Task: estimate the PBEsol+DMFT result for a zinc-for-indium substitution (Zn_In) in Cr2InSe4 in I41/amd (site fraction 1/4).
Answer: largest lasting magnetic moment of any d shell in the paramagnetic regime 3.433 μ_B and largest unscreened (instantaneous) d-shell local moment 3.627 μ_B

Q: What does PBEsol+DMFT give for TiFeAl2 in F-43m?
A: The largest lasting magnetic moment of any d shell in the paramagnetic regime is 0.000 μ_B and the largest unscreened (instantaneous) d-shell local moment is 1.729 μ_B.

Task: estimate the PBEsol+DMFT result for FeCu2Co2Pt4 in Cm.
Answer: largest lasting magnetic moment of any d shell in the paramagnetic regime 2.700 μ_B and largest unscreened (instantaneous) d-shell local moment 2.884 μ_B

Q: What does PBEsol+DMFT give for a hafnium-for-chromium substitution (Hf_Cr) in cubic CrN (x_Hf = 6.25%) (remark: not the ground state)?
A: The largest lasting magnetic moment of any d shell in the paramagnetic regime is 2.679 μ_B and the largest unscreened (instantaneous) d-shell local moment is 2.936 μ_B.

Task: estimate the PBEsol+DMFT result for ZrCoNi6 in P4/mmm.
Answer: largest lasting magnetic moment of any d shell in the paramagnetic regime 1.528 μ_B and largest unscreened (instantaneous) d-shell local moment 1.831 μ_B

Q: What does PBEsol+DMFT give for a (100) thin film of LaNiCuSi2 (about 8 Å thick, orientation given in the ordered crystal's axes, with zinc in place of the outermost copper)?
A: The largest lasting magnetic moment of any d shell in the paramagnetic regime is 0.060 μ_B, the largest unscreened (instantaneous) d-shell local moment is 0.991 μ_B and the m*/m_band is 1.067.

Q: What does PBEsol+DMFT give for Ti3IrCo2(10-10) in P-3m1 (7.3 Å thick film)?
A: The largest lasting magnetic moment of any d shell in the paramagnetic regime is 0.426 μ_B, the largest unscreened (instantaneous) d-shell local moment is 1.645 μ_B and the m*/m_band is 1.308.

Q: What does PBEsol+DMFT give for Fe2Mn in P-3m1?
A: The largest lasting magnetic moment of any d shell in the paramagnetic regime is 1.536 μ_B and the largest unscreened (instantaneous) d-shell local moment is 2.480 μ_B.

Q: What does PBEsol+DMFT give for Cr3PtN in Pm-3m (remark: not the ground state)?
A: The largest lasting magnetic moment of any d shell in the paramagnetic regime is 0.794 μ_B and the largest unscreened (instantaneous) d-shell local moment is 2.195 μ_B.

Task: estimate the PBEsol+DMFT result for Ti2Cr2AlC3 MAX phase.
Answer: largest lasting magnetic moment of any d shell in the paramagnetic regime 0.824 μ_B and largest unscreened (instantaneous) d-shell local moment 2.094 μ_B

Task: estimate the PBEsol+DMFT result for a neutral vacant aluminum site (Va_Al) (site 2 of 2) in LaFeAl2O6 in R3 (supercell size: 40 atoms) (remark: not the ground state).
Answer: largest lasting magnetic moment of any d shell in the paramagnetic regime 4.694 μ_B and largest unscreened (instantaneous) d-shell local moment 4.721 μ_B

Task: estimate the PBEsol+DMFT result for a molybdenum-for-silver substitution (Mo_Ag) in AgGaTe2 in I-42d (site fraction 1/8).
Answer: largest lasting magnetic moment of any d shell in the paramagnetic regime 0.966 μ_B and largest unscreened (instantaneous) d-shell local moment 1.932 μ_B

Q: What does PBEsol+DMFT give for a gold-for-manganese substitution (Au_Mn) in Cs2MnCl4 in C2/m (site fraction 1/4)?
A: The largest lasting magnetic moment of any d shell in the paramagnetic regime is 4.862 μ_B and the largest unscreened (instantaneous) d-shell local moment is 4.875 μ_B.

Q: What does PBEsol+DMFT give for a neutral vacant zinc site (Va_Zn) in MnZnSnSe4 in Imma (supercell size: 28 atoms)?
A: The largest lasting magnetic moment of any d shell in the paramagnetic regime is 4.373 μ_B and the largest unscreened (instantaneous) d-shell local moment is 4.432 μ_B.

Q: What does PBEsol+DMFT give for Ca2MnNi3As4 in C222?
A: The largest lasting magnetic moment of any d shell in the paramagnetic regime is 3.391 μ_B and the largest unscreened (instantaneous) d-shell local moment is 3.563 μ_B.

Q: What does PBEsol+DMFT give for Na substituting for Pd in B2 MnPd in Pm-3m (1 in 16)?
A: The largest lasting magnetic moment of any d shell in the paramagnetic regime is 3.968 μ_B and the largest unscreened (instantaneous) d-shell local moment is 4.043 μ_B.

Task: estimate the PBEsol+DMFT result for a (0001) thin film of Ni2AgIn2 (about 10 Å thick, orientation given in the ordered crystal's axes, with aluminum in place of the outermost indium).
Answer: largest lasting magnetic moment of any d shell in the paramagnetic regime 0.062 μ_B, largest unscreened (instantaneous) d-shell local moment 0.945 μ_B and m*/m_band 1.212

Q: What does PBEsol+DMFT give for WMn2Ga in P4/mmm?
A: The largest lasting magnetic moment of any d shell in the paramagnetic regime is 0.519 μ_B, the largest unscreened (instantaneous) d-shell local moment is 1.983 μ_B and the m*/m_band is 1.589.

Q: What does PBEsol+DMFT give for a (110) film of Co2Pt2NiAl (about 8 Å thick, with B for the outermost Al)?
A: The largest lasting magnetic moment of any d shell in the paramagnetic regime is 1.741 μ_B and the largest unscreened (instantaneous) d-shell local moment is 1.956 μ_B.

Task: estimate the PBEsol+DMFT result for a magnesium-for-aluminum substitution (Mg_Al) in gamma-TiAl (x_Mg = 6.25%).
Answer: largest lasting magnetic moment of any d shell in the paramagnetic regime 0.332 μ_B and largest unscreened (instantaneous) d-shell local moment 1.679 μ_B

Q: What does PBEsol+DMFT give for Rb2CrCl4(001) in I4/mmm (7.9 Å thick film)?
A: The largest lasting magnetic moment of any d shell in the paramagnetic regime is 3.926 μ_B and the largest unscreened (instantaneous) d-shell local moment is 3.980 μ_B.

Q: What does PBEsol+DMFT give for Cr5Rh in P4/mmm?
A: The largest lasting magnetic moment of any d shell in the paramagnetic regime is 0.611 μ_B, the largest unscreened (instantaneous) d-shell local moment is 2.110 μ_B and the m*/m_band is 1.450.

Task: estimate the PBEsol+DMFT result for V2CrCo in P4/mmm.
Answer: largest lasting magnetic moment of any d shell in the paramagnetic regime 0.460 μ_B, largest unscreened (instantaneous) d-shell local moment 1.894 μ_B and m*/m_band 1.520

Task: estimate the PBEsol+DMFT result for a nickel-for-iridium substitution (Ni_Ir) (next to 6 Gd and 3 In) in GdIrIn in P31m (site fraction 1/9).
Answer: largest lasting magnetic moment of any d shell in the paramagnetic regime 0.062 μ_B and largest unscreened (instantaneous) d-shell local moment 0.990 μ_B

Q: What does PBEsol+DMFT give for ScNbCo4 in F-43m?
A: The largest lasting magnetic moment of any d shell in the paramagnetic regime is 0.230 μ_B and the largest unscreened (instantaneous) d-shell local moment is 1.774 μ_B.

Q: What does PBEsol+DMFT give for TiSnS2Se2 in Cm?
A: The largest lasting magnetic moment of any d shell in the paramagnetic regime is 0.000 μ_B and the largest unscreened (instantaneous) d-shell local moment is 1.427 μ_B.

Q: What does PBEsol+DMFT give for the (101) surface of L10 VIr in P4/mmm (4.4 Å film)?
A: The largest lasting magnetic moment of any d shell in the paramagnetic regime is 0.600 μ_B, the largest unscreened (instantaneous) d-shell local moment is 1.996 μ_B and the m*/m_band is 1.482.

Q: What does PBEsol+DMFT give for VNi2Te3 in P21/m?
A: The largest lasting magnetic moment of any d shell in the paramagnetic regime is 0.316 μ_B, the largest unscreened (instantaneous) d-shell local moment is 1.975 μ_B and the m*/m_band is 1.359.

Task: estimate the PBEsol+DMFT result for HfNbSe2Te2 in Cm.
Answer: largest lasting magnetic moment of any d shell in the paramagnetic regime 0.271 μ_B, largest unscreened (instantaneous) d-shell local moment 1.753 μ_B and m*/m_band 1.143

Task: estimate the PBEsol+DMFT result for an aluminum-for-iron substitution (Al_Fe) in FePt2Ni in P4mm (site fraction 1/8).
Answer: largest lasting magnetic moment of any d shell in the paramagnetic regime 2.638 μ_B and largest unscreened (instantaneous) d-shell local moment 2.840 μ_B

Task: estimate the PBEsol+DMFT result for W substituting for Ta in TiTaRuCo in Pmmm (1 in 8).
Answer: largest lasting magnetic moment of any d shell in the paramagnetic regime 0.930 μ_B and largest unscreened (instantaneous) d-shell local moment 1.603 μ_B

Task: estimate the PBEsol+DMFT result for a (100) thin film of FeCo2Pt (≈7 Å thick, Fe → Mn substitution at the outermost Fe sites).
Answer: largest lasting magnetic moment of any d shell in the paramagnetic regime 4.009 μ_B and largest unscreened (instantaneous) d-shell local moment 4.094 μ_B